First-principles data

Compound; Case; Method; Remark; Net spin moment (charge state 0) [μB]
a Si vacancy with added 4 H near the interface of SiO2 on 4H-SiC(11-20); 2.3 Å into the 4H-SiC from interface 1; hybrid DFT (HSE06); one site in one model; 0.00